Calculated properties

Q: What does PBEsol give for FeRu (P4/nmm) (+1.5% biaxial strain in the (001) plane)?
A: The volume is 12.3 Å^3/atom.

Task: estimate the LDA result for tetragonal Nb2CaSrO6 (P4/mmm).
Answer: DOS(E_F) 0.258 states/eV per atom